Simulation summary

TiGeN$_{2}$O(010) surface in Cc, slab thickness = 9.0 Å by PBEsol → ionisation energy 5.23 eV
ordered InSe$_{0.5}$S$_{0.5}$ in Pmn2$_{1}$, ultrathin sheet, N = 2 layers by MACE-MPA-0+D3(BJ) (machine-learned potential) → cleavage energy 0.31 J m⁻²
Ru$_{3}$Rh$_{4}$Co$_{7}$ in P3m1, Cu-for-Rh substitution (site 4 of 4), dopant: Cu, 25% by r2SCAN → unit-cell parameter a 2.617 angstrom, c-axis lattice parameter 28.93 angstrom, average of the 12 shortest interatomic distances from the doping site 2.610 angstrom, lattice volume change on a per-atom basis -1.039 %
Y$_{4}$PdCu$_{2}$Zn, (11$\bar{2}$0)-oriented film, ~7 Å slab cut parallel to the {110} planes of the cubic parent structure by MS-PBEl → calculated bandgap 0.00 eV
cubic Y$_{2}$O$_{3}$, Nb-for-Y substitution (site 1 of 2), 1-in-16 replacement by r2SCAN (remark: doubtful) → maximum site-projected spin moment 1.155 μ_B
Ta$_{4}$FeCu in P4/mcc, Cr-for-Fe substitution, 1-in-4 replacement by MS-B86bl → average DOS within approximately ±0.4 eV of the Fermi level 0.947 states/eV per atom, spin polarization P close to the Fermi level 4.93 %, total magnetic moment per cell 3.836 μ_B, maximum site-projected spin moment 1.075 μ_B
AgCuIn$_{4}$ in P4/mmm by HSE12+SOC → average volume per atom 22.6 A^3/atom
MgCd$_{2}$Sn$_{2}$Se$_{5}$ in R3m by MACE-MPA-0 (machine-learned potential) → average volume per atom 24.7 A^3/atom